1. RuAg (Cmmm), at 6 GPa: DFT (PBEsol) (remark: doubtful) magnetization M 0.21 Bohr magnetons per atom
2. ErNi₄Ag (F4̄3m, cubic), biaxially strained by -0.5% in the (001) plane: r2SCAN meta-GGA (remark: doubtful) magnetization M 0.74 Bohr magnetons per atom
3. VNb₃S₄Se₄ (P3̄m1, trigonal): DFT-LDA magnetization M 0.03 Bohr magnetons per atom
4. GdCr₆Sn₆ (Cmmm, orthorhombic): PBE+U magnetization M 0.12 Bohr magnetons per atom
5. Fe₂Co₆NiSi₃ (I4/mmm, tetragonal), +2% uniaxial deformation along [100]: r2SCAN meta-GGA magnetization M 1.21 Bohr magnetons per atom
6. Be₁₂Mn (I4/mmm, tetragonal): DFT (PBE) magnetization M 0.10 Bohr magnetons per atom
7. C14 ZrMn₂ (P6₃/mmc, hexagonal): DFT (PBE) magnetization M 0.36 Bohr magnetons per atom
8. AlCoPtNi (Pmmm): DFT (PBE) magnetization M 0.43 Bohr magnetons per atom
9. wolframite nickel tungstate, FM spin arrangement: DFT-LDA magnetization M 0.33 Bohr magnetons per atom
10. SrFe₂P₄O₁₄ (P1̄, triclinic): r2SCAN meta-GGA magnetization M 0.00 Bohr magnetons per atom
11. Mn₆FeO₈ (C2/m, monoclinic): PBE+U magnetization M 1.34 Bohr magnetons per atom
12. FeTaS₂Se₂ (P6̄m2, hexagonal): LAK magnetization M 0.38 Bohr magnetons per atom
13. Ni₂PtPd (C2/m, monoclinic), biaxially strained by -2% in the (001) plane: DFT (PBEsol) magnetization M 0.50 Bohr magnetons per atom
14. cubic perovskite lanthanum ferrite, 2 GPa: DFT (PBEsol) magnetization M 0.64 Bohr magnetons per atom; vs measured: LaFeO3 (orthorhombic perovskite, Pnma) at ambient pressure: saturation moment per atom = 0.0088 μB (single crystal, in a saturating field, weak ferromagnetic moment of canted antiferromagnet)
15. TiNbO₄ (P4̄m2, tetragonal): DFT (PBE) magnetization M 0.16 Bohr magnetons per atom
16. inverse Heusler Mn₂CoAl, biaxially strained by +0.8% in the (001) plane: DFT (PBEsol) (remark: doubtful) magnetization M 0.50 Bohr magnetons per atom; vs measured: unstrained Mn2CoAl (inverse Heusler, F-43m): saturation moment per atom = 0.5 μB
17. CrTe₂ (chromium ditelluride), 2D sheet, uniaxial strain of +1.6% parallel to the shortest primitive vector, no Poisson relaxation: DFT (PBE) magnetization M 0.79 Bohr magnetons per atom
18. IrCo₂NiAl₄ (Pmmm, orthorhombic), biaxially strained by -1.5% in the (001) plane: r2SCAN meta-GGA magnetization M 0.15 Bohr magnetons per atom
19. HfCrN (Cmmm, orthorhombic): DFT (PBE) magnetization M 0.24 Bohr magnetons per atom
20. MnNi (Amm2), +3% uniaxial strain along [010], other dimensions held: optB88-vdW magnetization M 0.00 Bohr magnetons per atom
21. CoAg (R3̄m, rhombohedral), 12 GPa: LAK magnetization M 0.90 Bohr magnetons per atom
22. MnSbSe₂I (C2/m, monoclinic), antiferromagnetic order between adjacent (001) planes: WC magnetization M 0.00 Bohr magnetons per atom
23. TaTi₂MoCN₃ (P3m1, trigonal), lattice parameters set to TaMoW₂CN₃ values: DFT (PBEsol) magnetization M 0.15 Bohr magnetons per atom
24. FeCoB₂ (Amm2, orthorhombic): DFT-LDA magnetization M 0.00 Bohr magnetons per atom